With PBEsol, we obtain for Ti3N2 (R-3c, rhombohedral) a volume per atom of 10.9 Å3/atom. With HLE17, we obtain for PdCs2O2 (Immm, orthorhombic) an electron band mass of 1.72 m_e. Calculations on TaVSi2 (R-3m) with PBEsol yield a volume per atom of 15.3 Å3/atom. With vdW-DF-C09, we obtain for Pb2GeHgTe4 (Cmmm, orthorhombic) (at the lattice parameters of Pb2SnHgTe4) a DOS near EF (about ±0.2 eV) of 0.323 states/eV per atom. Calculations on VSiC2 (P3m1, trigonal) (uniaxially strained by +1% along [11-20]) with OFR2 yield a DOS near EF (about ±0.4 eV) of 0.374 states/eV per atom. With r²SCAN, we obtain for ordered Zn0.5Cd0.5S0.75Se0.25 (Pmm2, orthorhombic) an electron band mass of 0.15 m_e. With r²SCAN, we obtain for Ru4Cu (Immm) (+2.4% biaxial strain in the (001) plane, other dimensions held) a mean nearest-neighbour distance of 2.611 Å, a minimum first-shell coordination distance d_min of Ru of 2.579 Å and a maximum first-shell bond length around ruthenium of 2.770 Å. In experiments on unstrained Mn4N (ε, Pm-3m), the saturation moment per atom is 0.234 μB (77 K). Calculations on tetramanganese nitride (Pm-3m, cubic) (+1.6% strain along [111], no Poisson relaxation) with PBEsol (remark: doubtful) yield a net spin moment of 0.29 μB/atom. Calculations on Ni4Pt5Cu (P4/mmm) with r²SCAN yield a volume per atom of 13.2 Å3/atom. Calculations on C14H24N2NiO15P4 (C2/c, monoclinic) (pressurized to 0.5 GPa) with M08-SO yield a theoretical band gap of 6.60 eV. Calculations on MgV5O12 (C2) (-1% uniaxial strain along [100]) with HSE06 yield a unit cell dimension a of 9.897 Å, a lattice parameter b of 9.071 Å, a c lattice constant of 5.781 Å, a density of 3.215 g cm⁻³, a mean nearest-neighbour distance of 1.713 Å and a minimum first-shell coordination distance d_min of Mg of 2.048 Å. With HSE06, we obtain for WGaLaO6 (P312, trigonal) a volume per atom of 13.2 Å3/atom. With BEEF-vdW, we obtain for CoRuTi2Sb2 (R3m, rhombohedral) a DOS near EF (about ±0.2 eV) of 0.957 states/eV per atom. Calculations on BiAgSr2 (P4/mmm, tetragonal) (P4/mmm starting geometry (form 1)) with rSCAN yield a theoretical band gap of 0.00 eV. With MS-PBEl, we obtain for KSmSe2 (R-3m) (on the lattice of KSmTe2) a net spin moment of 1.25 μB/atom. Calculations on Ta2WVC4 (R-3m, rhombohedral) with OFR2 yield a theoretical band gap of 0.00 eV.